Computed values

| Compound | Symmetry | System | Method | Remark | Result |
|---|---|---|---|---|---|
| clean Ru(0001) | - | RuO4 adsorbed on a full inhibitor layer of isopropanol (bound by iPrOH → C3H7O* + ½ H2; 3.8 per nm²), less one molecule per cell,, 1.57 nm² surface unit cell | transition-state theory on r2SCAN+rVV10 | not checked against measurements; with estimated vibrations | Arrhenius activation energy E$_{a}$,des for desorption of the intact molecule, T = 250 °C 4.64 eV; log10 of the pre-exponential factor for molecular desorption in s⁻¹ at 250 °C 17.7; log10 of the rate coefficient for molecular desorption in s⁻¹ at 150 °C -37.6; log10 of the rate coefficient for molecular desorption in s⁻¹ at 250 °C -27.0; log10 of the rate coefficient for molecular desorption in s⁻¹ at 350 °C -19.8 |
| zinc-blende Si$_{0.5}$Ge$_{0.5}$ | - | nearest-neighbor $\mathrm{V_{Ge}}$–$\mathrm{Sb_{Si}}$ pair, ordered-alloy cell, N↑ − N↓ equivalent to 1 μB with defect charge 0 and 0 μB with defect charge -1 | HISS | the same atoms are lower as another defect; may be a broken-symmetry spin state; it has rearranged away from the named sites; a lower electronic state was found; such values missed their lab check | Franck-Condon photoionization energy for electron release from charge -1 0.89 eV; vertical photoluminescence energy for hole capture at charge -1 0.46 eV; Franck-Condon photoionization energy for hole release from charge 0 1.31 eV |
| gas-phase dissociative electron attachment e⁻ + SH(NEt2) → SH + NEt2⁻ | - | - | ωB97M-V//ωB97X-D3(BJ) | not checked against measurements | thermochemical onset at 0 K 1.85 eV |
| alpha-cristobalite SiO$_{2}$ (101) surface, single silanol coverage 4.9 /nm² | - | reaction O-Si(nPr)(OMe)2* + H → O-Si(nPr)(OMe)* + MeOH (ligand's removal by a hydrogen atom; following O-H* + Si(nPr)(OMe)3 → O-Si(nPr)(OMe)2* + MeOH; the grafted Si is bonded to one O of the surface), surface cell area 1.63 nm² | ωB97M-V//r2SCAN+rVV10 | not checked against measurements | adsorption energy before reaction (negative if bound) 0.03 eV; overall reaction energy, from separated reactants to separated products 1.04 eV; reaction energy ΔE, separated reactants → adsorbed products (before desorption) 0.68 eV; E$_{des}$ (product) 0.36 eV |
| polar orthorhombic (Pca21) Hf0.5Zr0.5O2 with Sc on 6.25% of the cation sites and compensating vacancies on 1.56% of the O sites | - | (111) film at -2% biaxial strain, one quasi-random Hf15Zr15Sc2O63 cell, uniform polarization reversal with oxygen crossing the cation planes, through Pbcm | HSE06 on r2SCAN+rVV10 geometries | - | calculated E$_{gap}$ (at the transition state) 4.81 eV |
| monoclinic HfO$_{2}$ | No. 14 | $\mathrm{H_{O}}$, threefold-coordinated O site, -1 charge state, off-center H, free-carrier scattering neglected, defect concentration 1×10²⁰ cm⁻³, directionally averaged | r2SCAN + T-matrix and Boltzmann transport | this method missed its lab check on dopants that give free carriers; the change in the bonds probably reaches beyond the atoms calculated; the host's anharmonic force constants fit less well than usual | LTC at 300 K with the defect modelled solely by its mass difference ΔM 13.0 W/(m·K) |
| amorphous mixed oxide of indium, gallium and zinc in the atomic proportions 1:3:6 | - | Zn atom (bonded to 5 O at 1.94 to 2.14 Å), quenched structure 1, no defects | r²SCAN | such values missed their lab check; a learned potential made the glass | ⁶⁷Zn NQCC (C_Q) 7.6 MHz; EFG asymmetry parameter η 0.89 |
| Si(OSiH$_{3}$)$_{2}$(NH$_{2}$)-NHSiH$_{3}$(aq) | - | pre-attack state, target bond denoted by the dash | B3LYP-D4/C-PCM | - | Si–N distance to the leaving group 1.706 Å |
| free-standing (011) slab of monoclinic (P21/c) Hf$_{0.5}$Zr$_{0.5}$O$_{2}$ with 8 cation layers | - | alternating planes of hafnium and zirconium, uptake of 5 H$_{2}$O per 38 Å² cell on each face | r2SCAN+rVV10 | not checked against measurements | effective coordination number (ECN) in cation layer 1 from the surface, top and bottom averaged 6.7; effective coordination number (ECN) in cation layer 2 from the surface, top and bottom averaged 6.6; effective coordination number (ECN) in cation layer 3 from the surface, top and bottom averaged 6.7; effective coordination number (ECN) in cation layer 4 from the surface, top and bottom averaged 6.7 |
| a regular C-C bond with added O near the interface of SiO2 on the polar faces of 4H-SiC (model 4) | - | 1.1 Å into the 4H-SiC from interface 1, the Si face, (0001), of 4H-SiC against SiO2 | HSE06 | one site in one model; shallow levels aren't counted; the passivant doesn't stay bonded at the defect; the defect moves or rebonds away from this site; includes a wider rearrangement of the stack | equilibrium charge state for E$_{F}$ = E$_{VBM}$ of 4H-SiC 2 e; stable charge state for E$_{F}$ at the 4H-SiC conduction band minimum 0.00 e |
| reaction CoCp(CO)2* + O* → Co(cyclo[CCHCHCHCH])(CO)2* + OH* on Co(0001) | - | - | rev-vdW-DF2 | this method missed its lab check | E$_{a}$ relative to separately adsorbed reactants 1.25 eV |
| reaction in which H$_{3}$PO$_{4}$ in water splits the Si–N bond of Si(OH)-NH at one vertex of a Si$_{4}$(NH)$_{6}$ cage mimicking silicon nitride (all other vertices bearing H) | - | 3 extra explicit H2O, [etchant] = 1 M, direct, adduct-free alternative to the lowest pathway found | r2SCAN-D4/SMD//B3LYP-D4 | this method missed its lab check; ωB97M-V's Si-N barriers are far below those from measured etch rates | ΔG‡ at 25 °C (maximum rise in G from the reactants or any prior minimum) 29.2 kJ mol⁻¹ |
| a-InGaZnO$_{4}$ (cooling rate 270 K/ps) | - | O atom (bonded to 2 In and 2 Zn at 2.00 to 2.27 Å), quenched structure 3, no defects | r²SCAN | such values missed their lab check; a learned potential made the glass; the sign means little, as η is near 1 | ¹⁷O quadrupolar coupling constant C_Q -2.22 MHz; EFG asymmetry parameter η 0.94 |
| gaseous MgH(OiPr) | - | name: hydrido(isopropoxo)magnesium | r2SCAN-D4//ωB97X-D3(BJ) | not checked against measurements | IE_v 8.94 eV; adiabatic ionization potential 8.61 eV; AEA 0.41 eV; anion vertical electron detachment energy (VEDE) 0.96 eV |
| amorphous In-Ga-Zn oxide (In:Ga:Zn = 3:1:2) | - | In atom (bonded to 4 O; 3.50 Å from the defect) at interstitial H (charge +1; as a hydroxyl; nearest metals Ga at 2.7 Å, In at 2.8 Å, In at 2.8 Å, In at 2.8 Å and Zn at 2.9 Å) | r²SCAN | such values missed their lab check, which had only other elements; a learned potential made the glass; includes a lasting rearrangement of the glass | ¹¹⁵In quadrupolar coupling constant C_Q 188 MHz; EFG asymmetry parameter η 0.79 |
| Al | No. 225 | pair of O atoms occupying interstitial sites, supercell with 108 lattice sites | r²SCAN | - | pair separation r(O–O) for the most stable structure identified 2.68 Å |
| reaction Mo(N(CH3)2)3* → Mo(N(CH3)2)2* + N(CH3)2* on Mo(111) | - | - | optB88-vdW//rev-vdW-DF2 | the same calculation in rev-vdW-DF2 missed its lab check | forward activation barrier from the adsorbed reactant 0.07 eV |
| scandium-doped HfO$_{2}$ in the polar Pca2_1 phase, Sc on 12.5% of cation sites with compensating V_O on 3.12% of O sites | - | (111) epitaxial film, +2% biaxial strain, alloy modeled by one Hf$_{28}$Sc$_{4}$O$_{62}$ SQS | r²SCAN | not checked against measurements | calculated E$_{gap}$ (counting any defect levels) 4.18 eV |
| gas-phase dissociative ionization e⁻ + GaMe2(CH2tBu) → GaMe(CH2tBu) + CH3⁺ + 2 e⁻ | - | - | ωB97M-V//ωB97X-D3(BJ) | not checked against measurements | thermochemical onset at 0 K 12.96 eV |
| hydroxylated m-ZrO$_{2}$($\bar{1}$11) with 4.5 bridging OH/nm² | - | inhibitor layer of butylphosphonic acid (bound by BuPO3H2 + OH* → PC4H10O3* + H2O), 1.33 nm² surface unit cell | rev-vdW-DF2//r2SCAN+rVV10 | r2SCAN+rVV10 missed its lab check on layers' densities and losses | saturation density of molecules, until sites are exhausted or further molecules bind over 1.0 eV more weakly than the first 4.5 molecules per nm² |
| a-Ga-Zn-O (Ga:Zn = 5:1) containing an O_i defect | - | at a site where it rests at charge 0 as a peroxide ion, with O bonded to Ga at 1.90 Å, and O bonded to Ga at 1.92 Å, Ga at 2.01 Å | HISS | a learned potential made the glass; not checked against measurements, and a related check on crystals missed; a single hole may be bound too weakly; one site in one model | effective correlation energy U_eff -1.10 eV |
| Si(111):H with one H per top Si | - | etch step (*Si)SiCl3 → *SiCl + SiCl2(g) (SiCl2 leaving), surface unit cell of 1.15 nm² | transition-state theory on ωB97M-V//r2SCAN+rVV10 | r2SCAN+rVV10 missed its lab check on barriers | decimal logarithm of the rate constant for surmounting the barrier (s⁻¹) at T = 25 °C -18.8; decimal logarithm of the rate constant for surmounting the barrier (s⁻¹) at T = 250 °C -5.0; decimal logarithm of the rate constant for surmounting the barrier (s⁻¹) at T = 600 °C 2.3 |
| the aqueous conversion of [W(OH)2(H2O)4]²⁺ (octahedral, triplet) to [WO(H2O)5]²⁺ (octahedral, singlet) | - | balanced by liquid water | ωB97M-V/SMD//B3LYP-D4 with 12 explicit outer waters and a learned potential's vibrations | not checked against measurements; unsure by about 10 kJ/mol | ΔG° at 25 °C 5.0 kJ mol⁻¹ |
| Pd1 Si1 | No. 62 | single Pd self-diffusion hop by the vacancy mechanism, hop length 2.88 Å, hop vector (-0.5, 0, 0.12) in units of the lattice vectors a, b, c | LAK + a wind-force scattering model | the same calculation in r2SCAN missed its lab check; its sign is often wrong in transition metals | K (= Z*$_{w}$·ρ, j ∥ jump direction, negative along the electron flow) -132 μΩ·cm |
| Ti(N(CH3)2)4 adsorbed on Si-terminated C54-TiSi2(111) precovered with 8.8 Si per nm² | - | 1.82 nm² surface supercell | rev-vdW-DF2 | the search may have missed a lower arrangement of the layer | shortest interfacial Ti–Si bond, adsorbate Ti to surface Si 2.82 Å; shortest interfacial N–Si bond, adsorbate N to surface Si 1.89 Å; d$_{max}$(Ti-N) within the adsorbate 2.21 Å; d$_{max}$(C-N) within the adsorbate 1.49 Å |
| O1 Zn1 | - | $\mathrm{C_{O}}$, energetically preferred configuration in each charge state | HSE06 | not checked against measurements | E(0/-1) - E$_{VBM}$ 2.23 eV; linear pressure coefficient of ε(0/-1) − E$_{VBM}$ -1 meV/GPa; pressure coefficient of the energy separation from the (0/-1) level up to the CBM 17 meV/GPa |
| reaction Ta(N(CH3)2)(NH2)* + H* → Ta(NH2)* + HN(CH3)2* on N-terminated ε-TaN(10-11) | - | - | r2SCAN+rVV10//rev-vdW-DF2 | this method puts whole depositions too far uphill | Δ$_{r}$E for separately adsorbed species 1.07 eV |
| H$_{2}$O$_{2}$-induced oxidation in water of the Ga–P linkage in a GaCl$_{2}$(H$_{2}$O)–PH$_{2}$ cluster representing GaP | - | microsolvated by 3 additional H2O, c(etchant) = 1 mol/L, oxidation in multiple steps | ωB97M-V/SMD//B3LYP-D4 | this method missed its lab check; includes the metal's uptake of water; the metal may hold too few waters | free energy of the product complex with respect to the isolated reactants at 25 °C -340.1 kJ mol⁻¹ |
| diamond(111), with one H on each top C atom | - | reaction C-H* + HfCl4 → C-HfCl3* + HCl (ligand exchange on a hydrogen-ended surface), surface cell area 0.88 nm² | RPBE//r2SCAN+rVV10 | not checked against measurements | adsorption energy before reaction (negative if bound) 0.20 eV; overall reaction energy, from separated reactants to separated products 3.22 eV; reaction energy ΔE, separated reactants → adsorbed products (before desorption) 3.27 eV; E$_{des}$ (product) -0.05 eV |
| amorphous In-Ga-Zn oxide (In:Ga:Zn = 1:1:2) | - | Ga atom (bonded to 6 O; 3.67 Å from the defect) at an O vacancy holding one H (charge -1; as H on metal; the missing O was bonded to 1 In, 1 Ga and 2 Zn; nearest metals Zn at 1.9 Å, Zn at 1.9 Å, In at 2.5 Å, Ga at 2.9 Å and In at 3.4 Å) | r²SCAN | not checked against measurements; a learned potential made the glass; it may ionize in a larger cell; metals trap two of the electrons, and in HSE06 such forms are almost never as stable as charge +1; includes a lasting rearrangement of the glass; without the cell's charged background, about 0.2 eV higher per unit of positive charge; with the core hole its sign may differ | initial-state gallium 1s core-electron binding energy minus its mean value in the film without defects -0.26 eV; initial-state Ga 1s core-level binding energy shift relative to the same atom in the defect-free structure 0.49 eV |
| clean W(110) | - | reaction MoOCl4 → MoOCl3* + Cl* at a full inhibitor layer of butanethiol (bound by BuSH → C4H9* + S* + ½ H2; 2.7 per nm²), 1.48 nm² supercell, gas pressure 10 Pa | transition-state theory on r2SCAN+rVV10 | not checked against measurements; an unconfirmed saddle; the inhibitors move aside, over an unknown barrier; with estimated vibrations | lg(r$_{net}$ / s⁻¹) per site, competing pathways excluded, T = 250 °C 4.2; lg(r$_{net}$ / s⁻¹) per site, competing pathways excluded, T = 400 °C 4.1; lg(r$_{net}$ / s⁻¹) per site, competing pathways excluded, T = 550 °C 3.7 |
| amorphous mixed oxide of indium, gallium and zinc in the atomic proportions 2:2:1 | - | Zn atom (bonded to 4 O; 3.15 Å from the defect) at interstitial H (charge -1; as H on metal; nearest metals In at 1.9 Å, In at 2.0 Å, Zn at 2.5 Å, Ga at 2.7 Å and Zn at 3.1 Å) | r²SCAN | such values missed their lab check; a learned potential made the glass; usually not the lowest form at this charge; includes a lasting rearrangement of the glass | ⁶⁷Zn NQCC (C_Q) 20.2 MHz; EFG asymmetry parameter η 0.71 |